Simulation summary

MnBO3 (C2/c, monoclinic) was studied in r2SCAN, where its average surface energy γ_avg of the Wulff particle equals 0.69 J m⁻², its Wulff area ratio A_{hkl}/A_total for the dominant form equals 71 %, its flatness of the equilibrium crystal shape equals 1.43, its crystal elongation from the Wulff construction equals 1.3, its equilibrium crystal shape (ECS) sphericity Ψ equals 0.789 and its formation energy at a particle size of 5 nm equals -2.258 eV atom⁻¹.

Within r2SCAN, epsilon-Cu3Sb is found to have a V/N of 14.6 A^3/atom.

BaSn3O4 (P-62c, hexagonal) was studied in the study of doping limits (r²SCAN, against HSE06's band edges), where its n-type pinning energy below the CBM equals 0.52 eV and its p-type pinning energy relative to the VBM equals 0.22 eV.

As at the Se position (AsSe) in Bi4O4Se3 (Amm2, orthorhombic) was studied in the study of a defect (r²SCAN, against HSE06's band edges), where its defect formation energy at mid-gap on the lowest-energy site under the most favorable growth conditions equals 2.25 eV.

Within r2SCAN, a (120) slab of gamma-Li3PS4 is found to have a surface energy per unit area of 0.27 J m⁻².

Experimentally, V2O3 (C2/c) has an ordered moment of 1.2 μB (monoclinic, for V, neutron diffraction). V2O3 (C2/c, monoclinic) was studied in r²SCAN+U (remark: the magnetic order is undecided), where its highest magnetic moment on any atom equals 1.46 μ_B and its magnetization equals 0.00 T.

Experiment gives BaTiO3 (P4mm) an electronic permittivity of 5.76 (square of refractive index). rhombohedral BaTiO3 (R3m) was studied in r2SCAN, where its electronic part of the relative permittivity at the r²SCAN level equals 5.40.

A (151) slab of LaAg2Bi2 (Cmcm, orthorhombic) was studied in r²SCAN+rVV10, where its workfunction equals 4.12 eV.

CsAsF6 (R-3, rhombohedral) was studied in r²SCAN+rVV10, where its rigidity modulus equals 7 GPa and its E-modulus equals 19 GPa.

Experiment gives MgAs4 (P41212) a density of 4.62 g/cm³. MgAs4 (P41212, tetragonal) was studied in r²SCAN+rVV10, where its ρ_calc equals 4.65 g/cm³, its formation energy with respect to competing phases equals -43 meV atom⁻¹ and its E_coh per atom equals 3.11 eV atom⁻¹.

Within r2SCAN, a (21-30) slab of BaMo3Se3 (P63/m, hexagonal) (remark: perhaps lowered by a distortion) is found to have a surface energy per unit area of 0.47 J m⁻².

Y7Al2Te2 (Imm2) was studied in r2SCAN, where its magnetization M equals 0.00 μ_B/atom.